CCSD(T)//ωB97X-D3(BJ) predicts that the gas-phase dissociative electron attachment e⁻ + MoMe2 → MoMe + CH3⁻ (remark: not checked against measurements) has a thermochemical reaction threshold ΔE(0 K) of 2.25 eV. HSE06 on r2SCAN geometries predicts that an O atom (bonded to 3 In; 2.48 Å from the defect) at interstitial H (charge -1; as H on metal; nearest metals In at 2.0 Å, In at 2.0 Å, In at 2.5 Å, In at 3.0 Å and Zn at 3.1 Å) in amorphous oxide with a metal composition of In:Ga:Zn = 10:1:1 (remark: such values missed their lab check; a learned potential made the glass; usually not the lowest form at this charge) has a ¹⁷O quadrupolar coupling constant C_Q of 7.33 MHz. r2SCAN+rVV10 predicts that the etch step (*Si)SiF3 + HCl(g) → *SiH + SiClF3(g) (HCl breaking the last Si-Si back bond; once the site has reacted with 2 HF) on Si(100)-(2×1), with one H on each dimer atom (1.18 nm² cell) (remark: this method missed its lab check on barriers; a lower path may exist; other bonds change too) has an energy barrier from the adsorbed state of 1.76 eV, an energy of the transition state relative to the isolated reactants of 1.57 eV and a reverse barrier from the adsorbed products of 1.93 eV. PBEsol predicts that the band of the Si-O stretch of OH bonded to Si (mixed with the motion of the slab's own bonds; one mode per cell) at the reacting site after the step Mo(CO)6 → Mo(CO)5* + CO on (101)-oriented alpha-cristobalite SiO2 with 4.9 Q3 Si-OH surface sites per nm² (supercell cross-section 1.6 nm²) (remark: not checked against measurements; the product may have lower forms; rough, from few k-points) has an integrated IR absorption intensity per cell, summed over both in-plane polarisations of 38 km/mol. r2SCAN + harmonic transition-state theory on rescaled RPBE geometries and vibrations gives interstitial nitrogen (N_i) diffusion in Co (space group Fm-3m) (FM order, N2 atmosphere at 1 bar, ideal dilute solution model, compound phases excluded) (remark: the same calculation in RPBE missed its lab check on diffusivities; this functional tends to overestimate metals' moments) a log10 P (permeability in atoms/m/s, T = 100 °C) of -18.1, a log10 P (permeability in atoms/m/s, T = 400 °C) of -1.9 and a log10 P (permeability in atoms/m/s, T = 800 °C) of 5.7. r2SCAN with HSE06 band edges gives silver substituting for zirconium in ZrO2 (space group P4_2/nmc) a ZPL energy for electron capture by the -2 charge state of 3.07 eV, a Franck-Condon shift dFC for capture of an electron by a center of charge -2 of 1.14 eV, an average vibrational quantum for electron capture by a centre of charge -2 of 53 meV, a S (Huang–Rhys, lower bound) for e⁻ capture at q = -2 of 21.4, a classical CC-diagram barrier to nonradiative electron trapping by a defect of charge -2 of 0.81 eV and a 300 K emission peak width (FWHM) for capture of a CBM electron by the -2 charge state of 0.66 eV. rev-vdW-DF2//r2SCAN+rVV10 predicts that the reaction Ta(NMe2)5 → Ta(NMe2)4* + NMe2* (Ta(NMe2)5 = pentakis(dimethylamido)tantalum) at a full inhibitor layer of (dimethylamino)trimethylsilane (bound by SiMe3(NMe2) → SiC5H14N* + ½ H2; 1.9 per nm²), less one molecule per cell, on clean (0001) surface of ruthenium (simulation cell cross-section 1.57 nm²) (remark: not checked against measurements; an unconfirmed saddle) has an apparent barrier (transition state vs. separated reactants) of -0.13 eV, a reaction barrier from the adsorbed state of 1.03 eV and a ΔETS, inhibited minus uninhibited surface, each at its best site of 1.46 eV. harmonic transition-state theory on optB88-vdW//rev-vdW-DF2 predicts that the surface reaction SiCl(ads) → Cl(ads) + Si(ads) on Ir(111) (remark: the same calculation in rev-vdW-DF2 missed its lab check on barriers) has a log10(k1/s⁻¹), forward step, T = 200 °C of 3.1, a log10(k1/s⁻¹), forward step, T = 300 °C of 4.8, a log10(k1/s⁻¹), forward step, T = 400 °C of 6.0 and a lg(k_rev/s⁻¹) at 300 °C, site-normalised, unit coverages of 10.1.